a shorted capacitor of tetragonal (P4mm) PbZr0.5Ti0.5O3 (001) between Co-ended CoAl(001) electrodes, 17 cation planes thick, ending in (Zr,Ti)O2, ordered alloy, CsCl-type CoAl strained to fit the film, abrupt single-domain model, at the interface that the polarization points toward; r²SCAN+rVV10 (remark: not checked against measurements); interfacial O–Co contact density (O in the film, Co in the electrode) 12.6 per nm²; shortest O(film)–Co(electrode) distance 1.97 Å; average O(film)–Co(electrode) contact distance 1.97 Å; interfacial Ti–Co contact density (Ti in the film, Co in the electrode) 12.6 per nm²; shortest Ti(film)–Co(electrode) distance 2.58 Å; average Ti(film)–Co(electrode) contact distance 2.58 Å